First-principles data

[r2SCAN] LaRhZn in No. 12: average La Bader charge = 1.35 e, average Rh Bader charge = -1.18 e, average Zn Bader charge = -0.17 e
[r2SCAN+rVV10] BiNpCl6 in No. 148: theoretical lowest direct bandgap = 1.85 eV, theoretical energy gap including spin-orbit interaction = 0.74 eV
[HSE06] Ba2MgPd3Sb4 in P-4m2: theoretical energy gap including spin-orbit interaction = 0.00 eV
[r2SCAN] Ca2Pt2Zn3 in C2/m: resistivity × MFP, worst axis = 20.4 ×10⁻¹⁶ Ω m²
[r2SCAN+rVV10] CeOBr2 in No. 194: average Bader volume of Ce = 16.6 Å³, average Bader volume of O = 11.5 Å³, average Bader volume of Br = 32.9 Å³
[r2SCAN+rVV10] NaBNH5 in No. 61: shortest N–H bond length = 1.02 Å, shortest B–H bond length = 1.24 Å, shortest Na–H bond length = 2.29 Å
[r2SCAN] Ca2Pd3ZnGe4 in No. 115 (remark: metallic, and in good metals electrons carry most of the heat): K/μ = 3.54, longitudinal sound velocity v_L = 4.37 km/s, transverse wave speed c_T = 1.98 km/s, average sound velocity = 2.24 km/s, Debye temperature = 250 K, κ_L,min = 0.66 W m⁻¹ K⁻¹
[r2SCAN] Ruddlesden–Popper Sr3Ir2O7 in No. 139: N_4d(E_F) of Sr in states/(eV·Sr atom) = 0.054, N_5d(E_F) of Ir in states/(eV·Ir atom) = 1.21, N_2p(E_F) of O in states/(eV·O atom) = 0.22
[r2SCAN] Th6Mn23-type Yb6Fe23 in No. 225: Yb local moment = 0.30 Bohr magnetons
[r2SCAN] Y2Ag2Se3S in No. 8: EFG V_zz (Ag) = 5.87 ×10²¹ V/m², Ag quadrupolar asymmetry parameter η_Q = 0.06, EFG V_zz (S) = 4.53 ×10²¹ V/m², S quadrupolar asymmetry parameter η_Q = 0.44, magnitude of e²qQ/h at the S site = 7.61 MHz, highest-frequency S NQR line = 3.93 MHz
[r2SCAN] Li6HgSn in No. 166: Hg 5d orbital occupancy per atom = 10, centre of gravity of the occupied Hg 5d states with respect to the Fermi energy = -7.60 eV, Sn 5s orbital occupancy per atom = 1.6, centre of gravity of the occupied Sn 5s states with respect to the Fermi energy = -7.08 eV, Sn 5p orbital occupancy per atom = 4.1, centre of gravity of the occupied Sn 5p states with respect to the Fermi energy = -1.66 eV
[r2SCAN] Na5GdMo4O16 in No. 88: hole effective mass in the ab plane = 13 m₀, hole effective mass along [001] = 12 m₀
[r2SCAN shifted to the HSE06 gap] Rb2RuTe3O12 in No. 166: refractive index for 589 nm light polarised normal to the c axis = 2.10, real part of the refractive index for E ∥ c at 589 nm = 2.42
[r2SCAN] Ir4ZnAl3 in No. 47: formation enthalpy = -0.88 eV per atom
[r2SCAN+rVV10] BaSr2As6 in No. 65: plasma frequency = 3.96 eV, rms electron group velocity at E_F = 7.29 ×10⁵ m/s, resistivity–mean free path product (ρλ) = 24.2 ×10⁻¹⁶ Ω m², smallest principal plasma frequency = 2.88 eV, largest principal value of ω_p = 5.36 eV, ρ × λ (best axis) = 14.5 ×10⁻¹⁶ Ω m²
[r2SCAN] CaGdCuSeS2 in No. 63: net magnetization = 0.00 μB per atom